First-principles data

At the r²SCAN level, V4NiAuC2 (space group P-6m2) shows a formation enthalpy of -0.38 eV per atom.